pyrochlore Hg2Ta2O7
functional: r2SCAN
Ta–O nearest-neighbor distance: 1.97 angstrom
Hg–O nearest-neighbor distance: 2.27 angstrom

PdAuBi2 in P-3m1
functional: r2SCAN
Pd–Au nearest-neighbor distance: 2.82 angstrom
Pd–Bi nearest-neighbor distance: 2.87 angstrom

W2RuIr5 in No. 38
functional: r2SCAN
nearest-neighbour spacing d(Ir–Ir): 2.70 angstrom
Ru–Ir nearest-neighbor distance: 2.70 angstrom
W–Ru nearest-neighbor distance: 2.70 angstrom
W–Ir nearest-neighbor distance: 2.71 angstrom

VWC in P3m1
functional: r2SCAN
V–C nearest-neighbor distance: 2.02 angstrom
W–C nearest-neighbor distance: 2.11 angstrom

dicobalt nitride in No. 162
functional: r2SCAN
Co–N nearest-neighbor distance: 1.88 angstrom

U3TiGe5 in No. 193
functional: r2SCAN
Ti–Ge nearest-neighbor distance: 2.65 angstrom
nearest-neighbour spacing d(Ge–Ge): 2.87 angstrom
U–Ge nearest-neighbor distance: 2.93 angstrom

TlPmMo2O8 in No. 126
functional: r2SCAN
Mo–O nearest-neighbor distance: 1.77 angstrom
Pm–O nearest-neighbor distance: 2.44 angstrom
Tl–O nearest-neighbor distance: 3.01 angstrom

K3Tl2AcO6 in No. 12
functional: r2SCAN
Tl–O nearest-neighbor distance: 2.29 angstrom
Ac–O nearest-neighbor distance: 2.50 angstrom
K–O nearest-neighbor distance: 2.60 angstrom

Ba2Cu3GaSn4 in No. 115
functional: r2SCAN
Cu–Sn nearest-neighbor distance: 2.67 angstrom
Ga–Sn nearest-neighbor distance: 2.76 angstrom
Ba–Sn nearest-neighbor distance: 3.52 angstrom

Ba3Sb4O in P21/c
functional: r2SCAN+rVV10
Ba–O nearest-neighbor distance: 2.46 angstrom
nearest-neighbour spacing d(Sb–Sb): 2.84 angstrom

Sr2PdGe2 in No. 12
functional: r2SCAN
nearest-neighbour spacing d(Ge–Ge): 2.43 angstrom
Pd–Ge nearest-neighbor distance: 2.55 angstrom
Sr–Ge nearest-neighbor distance: 3.18 angstrom

Pr2Co2Al in No. 15
functional: r2SCAN
nearest-neighbour spacing d(Co–Co): 2.30 angstrom
Co–Al nearest-neighbor distance: 2.60 angstrom
Pr–Co nearest-neighbor distance: 2.94 angstrom

AlSb2Te2BrCl4 in No. 15
functional: r2SCAN+rVV10
Al–Cl nearest-neighbor distance: 2.14 angstrom
Sb–Te nearest-neighbor distance: 2.89 angstrom
Sb–Br nearest-neighbor distance: 3.17 angstrom

CsMgTiBr6 in No. 5
functional: r2SCAN+U+rVV10
Ti–Br nearest-neighbor distance: 2.59 angstrom
Mg–Br nearest-neighbor distance: 2.64 angstrom
Cs–Br nearest-neighbor distance: 3.56 angstrom

Li3ScIn2O6 in No. 12
functional: r2SCAN
Sc–O nearest-neighbor distance: 2.13 angstrom
In–O nearest-neighbor distance: 2.18 angstrom
Li–O nearest-neighbor distance: 2.20 angstrom

Rh2MnAl in P4/mmm
functional: r2SCAN
Rh–Al nearest-neighbor distance: 2.60 angstrom
Rh–Mn nearest-neighbor distance: 2.60 angstrom